{"formula": "CsCuTe", "sg": "P63/mmc", "xc": "r2SCAN+rVV10", "formation energy [eV/atom]": -0.7}